Calculated properties

SrPt2Al3 (space group C2/m); DFT (r2SCAN); field gradient Vzz (Sr) 4.39 ×10²¹ V/m²; field gradient's asymmetry (Sr) 0.14; quadrupole coupling size (Sr) 32.4 MHz; highest NQR line (Sr) 5.39 MHz
YHfTiIr2 (space group I-4m2, no. 119); DFT (r2SCAN); states at the Fermi level per eV per atom of its element (Y 4d) 1.11; states at the Fermi level per eV per atom of its element (Hf 5d) 0.81; states at the Fermi level per eV per atom of its element (Ti 3d) 1.22; states at the Fermi level per eV per atom of its element (Ir 5d) 0.20
TiVW2 (space group F-43m, no. 216); DFT (r2SCAN); interband ε2 (0.5 eV) 96; interband ε2 (0.75 eV) 81; interband ε2 (1 eV) 46; interband ε2 (1.25 eV) 25; interband ε2 (1.5 eV) 21; interband ε2 (2 eV) 21
C10H12Nd2O14 (space group P-1, no. 2); r2SCAN+rVV10; distance to the next valence band 0.34 eV